DFT results

YScN₂ [P4/mmm]
functional: rSCAN
remark: doubtful
conduction-band effective mass: 0.23 m_0

Cd6S2Se3Te [P31m]
functional: TASK
conduction-band effective mass: 0.17 m_0

HfZrO4 [P4/nbm]
functional: GLLB-SC
conduction-band effective mass: 0.91 m_0

NaLiNb2O6 [R3], at 12 GPa
functional: PBE
conduction-band effective mass: 1.88 m_0

InGaAlSb₃ [P3m1]
functional: LAK
conduction-band effective mass: 0.05 m_0

MgCdZn₂S₄ [P3m1]
functional: PBE
conduction-band effective mass: 0.18 m_0

CdGeO₂Cl₂ [Pmm2]
functional: LDA
conduction-band effective mass: 0.26 m_0

ScInN2 [C2/m]
functional: r2SCAN
conduction-band effective mass: 0.48 m_0

Cu2S [Pn-3m]
functional: PBEsol+D3(BJ)
conduction-band effective mass: 0.20 m_0

rock-salt rubidium bromide [Fm3̄m], ε = -3% along [001], all other strain components zero
functional: LDA
conduction-band effective mass: 0.35 m_0

LiAgIn2Te4 [I-4]
functional: PBE+D3
conduction-band effective mass: 0.09 m_0

zinc metagermanate (ZnGeO₃) [R3c], constrained to the ZnSnO₃ lattice
functional: PBEsol
conduction-band effective mass: 0.13 m_0

sulvanite-type copper tantalum sulfide [P4̄3m]
functional: PBE
conduction-band effective mass: 1.28 m_0

beta-SbO2 [C2/c], +1.6% uniaxial strain along [001]
functional: GLLB-SC
conduction-band effective mass: 0.85 m_0

ditantalum pentoxide (Ta₂O₅) [Cmmm]
functional: rev-vdW-DF2
remark: doubtful
conduction-band effective mass: 0.40 m_0

Ge₃Cl₈ [P2₁/c], ε_[010] = -0.8%, uniaxial
functional: rev-vdW-DF2
remark: doubtful
conduction-band effective mass: 1.59 m_0

Mg2HfTiO6 [P4/mmm]
functional: LDA
conduction-band effective mass: 0.27 m_0

In2VPO8 [Amm2]
functional: rev-vdW-DF2
conduction-band effective mass: 0.50 m_0

KLaHf₂O₆ [Amm2]
functional: PBEsol
conduction-band effective mass: 0.62 m_0

In₄SeS₃ [P3m1]
functional: revPBE+D3(BJ)
conduction-band effective mass: 0.13 m_0

Al₂AsP [F4̄3m]
functional: PBEsol
conduction-band effective mass: 0.31 m_0

La2GeBr2 [R-3m]
functional: r2SCAN+rVV10
conduction-band effective mass: 0.42 m_0

Cu2CaSnSe4 [I-42m]
functional: PBE
conduction-band effective mass: 0.09 m_0

HfZrSi₂O₈ [Amm2], pressurized to 6 GPa
functional: rev-vdW-DF2
conduction-band effective mass: 0.37 m_0